NbSb (space group Cmcm); r²SCAN; free-carrier plasma frequency: 2.55 eV; root-mean-square Fermi velocity: 3.42 ×10⁵ m/s; electrical resistivity times electron MFP: 27.7 ×10⁻¹⁶ Ω m²; ωp,min: 2.51 eV; largest principal plasma frequency: 2.58 eV; resistivity scaling figure of merit ρλ for the best axis: 25.2 ×10⁻¹⁶ Ω m²
Ag5O5Sb (space group C2/m); r²SCAN; closest Sb–O contact distance: 1.99 Å; closest Ag–O contact distance: 2.11 Å